Simulation summary

* gallium nitride (GaN), point defect Cu_Ga, charge -1, spin 1/2, about Cs symmetry, nucleus: Ga with 4 N at 1.92 to 1.96 Å, 3.17 Å from the atom with the most spin, mean of 3 alike: DD-PBE0 on HSE06 geometries quadrupole coupling eQVzz/h of ⁶⁹Ga -10.6 MHz, net spin on the atom (in its Voronoi cell) 0.004 electrons
* monoclinic gallium(III) oxide, O_i-Al_Ga pair, charge -1, spin 1/2, on the Ga site with 6 O at a mean 2.00 Å, about C1 symmetry, nucleus: Ga with 6 O at 1.93 to 2.19 Å, 2.49 Å from the atom with the most spin: PBEsol on HSE06 geometries (remark: this charge is never the stable one) quadrupole coupling eQVzz/h of ⁶⁹Ga 22.5 MHz, net spin on the atom (in its Voronoi cell) -0.004 electrons